CdAs2PbO6 (space group R3) | MACE-MPA-0 (machine-learned potential) | heat of formation -1.2 eV per atom
PtPdAl2 (space group Fm-3m) | HSE06 | calculated VBM–CBM gap 0.0 eV
TiTaRu2 (space group Cmcm) | PBEsol (remark: doubtful: the average over energy may be far from the value at the Fermi level itself, and can even change the other way) | DOS within ~0.2 eV of E_F 1.003 states/eV per atom
Sr2Ca (space group R-3m) | OFR2 | DOS within ~0.2 eV of E_F 1.449 states/eV per atom | mean Fermi speed 2.998 10⁵ m/s